When the reaction LaBr3* → La vacancy + LaBr3(g) at a top La atom (originally bonded to 8 Cl) on (10-10) LaCl<sub>3</sub> surface (1.96 nm^2 surface supercell) is calculated with ωB97M-V//r2SCAN+rVV10 (remark: not checked against measurements), the energy to desorb the etch product is 5.48 eV.
When interstitial Mo in amorphous Ga<sub>2</sub>O<sub>3</sub> (net charge +5, Fermi energy at midgap, cell average over ground-state sites) is calculated with r2SCAN+rVV10 on r2SCAN geometries (remark: not checked against measurements; a learned potential made the glass; charge or spin leaves the guest in some cells), the insertion energy relative to bulk Mo is -2.81 eV and the solution energy (atomic Mo reference) is -8.80 eV.
We ran r²SCAN on an O atom (bonded to 2 In and 1 Ga; 3.95 Å from the defect) at interstitial H (charge -1; as a hydroxyl; nearest metals Ga at 2.3 Å, In at 2.4 Å, Ga at 2.6 Å, In at 2.6 Å and In at 3.4 Å) in amorphous In-Ga oxide (In:Ga = 3:1) (remark: such values missed their lab check; a learned potential made the glass; it may ionize in a larger cell; metals trap two of the electrons, and in HSE06 such forms are almost never as stable as charge +1) and found that its nuclear quadrupole coupling constant C_Q of ¹⁷O is 4.65 MHz and its asymmetry parameter of the nuclear quadrupole interaction is 0.68.
When wurtzite ZnO with Be on 8.33% of the cation sites ((0001) film at +3% biaxial strain, one quasi-random Zn44Be4O48 cell, uniform polarization reversal through the layered hexagonal structure) is calculated with r2SCAN+rVV10, the mean anion shift relative to the cation sublattice is 1.035 Å and the mean effective charge of an anion over its switching displacement is -2.08 e.
When the gas-phase dissociative electron attachment e⁻ + MgH(NEt2) → Mg(NEt2) + H⁻ is calculated with PBE0-D3(BJ)//ωB97X-D3(BJ) (remark: not checked against measurements), the thermochemical threshold at 0 K is 2.25 eV.
We ran LAK on r2SCAN geometries on a Zn atom (with a share of the trapped electrons; neighbours O at 1.95, 1.98 and 2.03 Å; nearest metal Zn at 2.48 Å; 2.08 Å from the defect) at an O vacancy (charge 0; the missing O was bonded to 1 Ga and 3 Zn; nearest metals Zn at 1.4 Å, Zn at 1.8 Å, Zn at 2.1 Å, Ga at 2.2 Å and Ga at 3.5 Å) in amorphous ternary oxide containing gallium and zinc in a mole ratio of 1 to 1 (remark: such values missed their lab check; a learned potential made the glass) and found that its ⁶⁷Zn quadrupole coupling constant (C_Q) is 23.3 MHz and its asymmetry parameter of the nuclear quadrupole interaction is 0.60.
We ran PBEsol at r2SCAN's lattice on the (C<sub>O</sub>–Y<sub>Al</sub>) defect complex in sapphire (alumina) (charge state +3, C1 symmetry) and found that its interatomic distance d_C–O from the defect C, averaged over 2 adjacent O atoms is 1.415 Å.
We ran PBEsol ΔSCF on r2SCAN+rVV10 geometries on a Ru atom (bonded to 5 C, and to 2 Cu of the surface) of intact adsorbed tricarbonyl(1,3-cyclohexadiene)ruthenium on bare Cu(111) (coverage 1.14 per nm²) (remark: its lab check passed, but had no case like this; partly dissociated, with a bond stretched by over 18%; its calibration, in a metal, may not carry over; at best metastable, as a reacted form is lower; less sure for a transition metal in a compound) and found that its Ru 3d5/2 core-level binding energy relative to E<sub>F</sub> (calibrated against one experimental peak) is 280.25 eV.
When the (Ca<sub>Al</sub>–Si<sub>Al</sub>) defect complex in wurtzite aluminum nitride (P6<sub>3</sub>mc) (charge 0, C1 symmetry, atom: the defect's Si, with 4 N as neighbours) is calculated with r²SCAN, the Einstein frequency along the stiffest axis (all other atoms fixed) is 604 1/cm, the Einstein-oscillator wavenumber ν̃_E for one atom vibrating along its second-stiffest axis in an otherwise rigid lattice is 546 1/cm and the lowest vibrational wavenumber from the single-atom partial Hessian (all other atoms frozen) is 523 1/cm.
We ran HSE06 on r2SCAN geometries on an O atom (bonded to 1 In and 2 Ga; 2.96 Å from the defect) at interstitial H (charge -1; as a hydroxyl; nearest metals Ga at 2.3 Å, Ga at 2.8 Å, Ga at 2.8 Å, Ga at 2.8 Å and Ga at 3.2 Å) in amorphous ternary oxide containing indium and gallium in a mole ratio of 1 to 5 (remark: such values missed their lab check; a learned potential made the glass; the structure isn't a minimum in HSE06; metals trap two of the electrons, and in HSE06 such forms are almost never as stable as charge +1) and found that its nuclear quadrupole coupling constant C_Q of ¹⁷O is 5.50 MHz.
When the gas-phase reaction Ru(C2H5)Cp(CO)2 + Si(O)(OSiH3)2 → Ru(OSi(OSiH3)2(CH2CH3))Cp(CO)2 (second reactant: a molecular model of a silanone, which is an Si=O; surface modeled: silica) is calculated with ωB97M-V//ωB97X-D3(BJ) (remark: not checked against measurements), the singlet TS enthalpy at 298 K with respect to the isolated reactants (step 1 of 2) is -10.8 kJ/mol.
When interstitial O at the asymmetric 104° grain boundary (2 -3 5)/(-1 0 -1) in MnP-type NiSi (site ranked 111 of 156 from the most stable by a learned potential, 0.79 solute atoms per nm²) is calculated with RPBE (remark: not checked against measurements; may depend on the cell's size), the segregation energy (segregated site minus most favorable site in bulk NiSi) is -0.19 eV.
We ran optB88-vdW//rev-vdW-DF2 on CH3C(CH2)(CH3)NH2 adsorbed on Pt(111) (remark: the same calculation in rev-vdW-DF2 missed its lab check) and found that its formation energy relative to CH<sub>4</sub>(g), NH<sub>3</sub>(g) and H<sub>2</sub>(g) is 1.41 eV.
When the (Ag<sub>Zn</sub>–In<sub>Zn</sub>) defect complex in wurtzite zinc oxide (charge +1, spin 1/2, about C1 symmetry, nucleus: O with 4 Zn at 1.97 to 2.01 Å, 3.06 Å from the atom with the most spin) is calculated with r2SCAN on HSE06 geometries (remark: in a test radical the isotropic part was over 25% off the all-electron value), the isotropic part of the ¹⁷O hyperfine tensor is -9.31 MHz and the A<sub>dip</sub>(¹⁷O) (A∥ = A<sub>iso</sub> + 2A_dip) is -2.36 MHz.
When a surface Hf atom (bonded to 6 O, and to O of the adsorbate; 1.5 Å below the adsorbate-free surface's top heavy atom) beside the adsorbed product of the step O-ZnEt* + H2O → O-Zn(OH)* + C2H6 (earlier: ZnEt2 binds at O-H and loses Et as C2H6) on hydroxylated (-111) surface of monoclinic HfO<sub>2</sub> with 2.3 terminal and 2.3 bridging OH groups per nm² (at a coverage of 0.76/nm²) is calculated with HSE06 ΔSCF on r2SCAN+rVV10 geometries (remark: its lab check passed, but had no case like this; the product may have lower forms; less sure for a transition metal in a compound), the Hf 4f7/2 binding energy shift relative to the substrate peak is 0.14 eV.
When a substrate-free ZrO<sub>2</sub> film with a thickness of 8 cation layers, cut parallel to the (110) plane of the polar Pca21 crystal (polar axis along c, 3 O per surface replaced by 2 F each, per 37 Å² cell) is calculated with r2SCAN+rVV10 (remark: not checked against measurements; it may have no barrier to the lower form; only metastable), the average metal–oxygen bond distance for surface O bonded to 3 cations is 2.07 Å and the mean Bader charge q<sub>B</sub> of μ_3-O at the surface is -1.30 e.